Calculations on the monoclinic NbRh(010) surface (P21/m) (6.8 Å film) with r²SCAN yield a surface energy of 2.49 J m⁻².